## Na3BiSe3 (R3c)
r²SCAN+rVV10 results
E_f: -1.01 eV/atom

## Sc2ReAl (Fm-3m)
r²SCAN, with independent particles results
imaginary part of the film's refractive index at 365 nm: 2.91
film n at 365 nm: 3.27

## KTiO(NO3)3 (P21)
r²SCAN+rVV10 results
volume: 13.8 Å³ per atom

## LiGa3SnP4 (P3m1), (11-21) facet
r²SCAN+rVV10 results
remark: may be polar
surface formation energy: 0.97 J m⁻²

## Ti2NbSi (Cmcm)
r2SCAN results
bulk resistivity at room temperature: 41.1 μΩ·cm

## Ir4Si5 (P21/m)
r2SCAN results
volume: 14.5 Å³ per atom

## HfSnO3 (R3m)
HSE06 results
calculated band gap E_g: 3.70 eV

## ordered CuGa0.5Al0.5Se2 (I-42m)
a fit to the RPA's screening (on r²SCAN's bands) results
reciprocal screening length: 1.22 Å⁻¹

## Mg4In3H2 (I4/mmm)
PBEsol results
shear modulus: 20 GPa
Young's modulus: 52 GPa

## Tl2GaGe2Si2BO12 (I41), (100) facet
r2SCAN results
surface formation energy: 0.79 J m⁻²

## LiCu4B10C10N10I5 (P1), gap: HSE06, wavelength: 589, thickness: 500
r²SCAN+rVV10 with independent particles and HSE06's gap, where absorption reaches 1 per μm results
optical absorption edge taken at α = 1 μm⁻¹: 0.85 eV

## Mn5TiO12 (Cmmm)
HSE06 results
magnetic moment: 0.00 μB per atom

## Fe2Ir3Sn (Cmmm), double counting: fixed, kelvin: 600
r²SCAN+DMFT at 600 K with a fixed double counting results
magnetic-ion character at the poorer band edge in DMFT, set to 0 if gapless or if a wide band determines the gap: 0.00 %

## V4C3 (R-3m)
r2SCAN results
E_f: -0.58 eV/atom

## Li2Sr5Ca10Si4S18 (R-3m)
r²SCAN+rVV10 results
magnetic moment: 0.00 μB per atom

## ICl3 (Pnma)
HSE06+D3 results
calculated band gap E_g: 2.62 eV

## Mo4TcSiB2 (Fmm2)
linear response in r²SCAN results
EPC constant λ: 0.94

## Mg2TiGeO6 (R3), temperature: 300
Boltzmann equation in PET-MAD, on a structure that the potential relaxed and DFT didn't results
average κ_L at 300 K (MLIP, BTE): 10.21 W m⁻¹ K⁻¹
largest principal value of the lattice thermal conductivity tensor at 300 K (machine learning interatomic potential, phonon BTE): 10.64 W m⁻¹ K⁻¹
lowest directional lattice thermal conductivity at 300 K from the Boltzmann transport equation with a machine-learning interatomic potential: 9.37 W m⁻¹ K⁻¹
anisotropy factor κ_lat(max)/κ_lat(min) at T = 300 K from the BTE with MLIP force constants: 1.14
direction-averaged LTC in the isotopically pure limit at 300 K (MLP-based phonon BTE): 10.36 W m⁻¹ K⁻¹
mean ratio of phonon linewidth to phonon frequency at 300 K from the Boltzmann equation with MLIP force constants: 1.73 %

## AgCuSb2S4 (P21/m)
HSE06 with spin-orbit coupling results
calculated band gap E_g: 1.56 eV

## Ca3PdO4 (Cmce)
HSE06 results
calculated band gap E_g: 3.05 eV

## Sr2CdBi2 (Cmc21)
r²SCAN+rVV10 results
shear modulus: 18 GPa
Young's modulus: 46 GPa

## TaPo2Te3 (Cmcm)
rev-vdW-DF2 results
E_f: -0.11 eV/atom

## AgAu2Ge2Si3P6 (I-42m), temperature: 300
Boltzmann equation in r²SCAN results
r2SCAN Boltzmann-equation mean phonon linewidth relative to frequency at 300 K: 8.27 %

## 1T-LiTiS2 (P-3m1), (01-12) facet
r2SCAN results
WF: 4.05 eV